First-principles data

PBEsol + dilute-defect thermodynamics gives Ru2Si (space group Pnma) (0.2 at.% excess Si) (remark: the same calculation in r2SCAN missed its lab check on diffusion in compounds) a Q_eff (Ru vacancy, ∥ c, 300 °C), formation plus migration of 3.31 eV, a Q_eff (Si vacancy, ∥ c, 300 °C), formation plus migration of 5.85 eV and an effective diffusion activation energy, interstitial Ru, c direction, 300 °C, including formation and migration contributions of 5.17 eV.
PBEsol + dilute-defect thermodynamics predicts that the ruthenium silicide RuSi (space group Pm-3m) (0.2 at.% Si-rich) (remark: the same calculation in r2SCAN missed its lab check on diffusion in compounds) has an effective diffusion activation energy at 300 °C, Ru-site vacancy mechanism, E_f + Em of 4.08 eV, an effective diffusion activation energy at 300 °C, Si-site vacancy mechanism, E_f + Em of 3.68 eV, a total effective activation energy Q for diffusion by the Ru antisite/vacancy defect pair at 300 °C, sum of formation and migration terms of 9.43 eV and an effective diffusion activation energy at 300 °C, divacancy mechanism, including formation and migration terms of 4.31 eV.